Simulation summary

Q: What does DFT-LDA give for IrCoNi2Al4 (space group I4mm)?
A: The formation energy is -0.74 eV/atom.

Q: What does HSE06+D3(BJ) give for monoclinic Pd4Te3SeI8 (space group Cm) (remark: doubtful: it includes the strain energy of another functional's geometry)?
A: The formation energy is -0.49 eV/atom.